DFT results

## NV⁻ in 3C-SiC with back C at (−1.1, −2, −2)% strain
r2SCAN energies of spin-polarised determinants results
singlet–triplet splitting E(singlet) − E(triplet): 0.12 eV

## NV⁻ + Ge(cap) in a diamond host with a ¹³C isotopic fraction of 3.55%
r2SCAN broken-symmetry total energies results
singlet–triplet splitting E(singlet) − E(triplet): 0.15 eV

## negatively charged NV center with C at two side sites and Sn at a back site in 3C-SiC at a strain of (+2%, +0.6%, 0%)
r2SCAN energies of spin-polarised determinants results
singlet–triplet splitting E(singlet) − E(triplet): 0.027 eV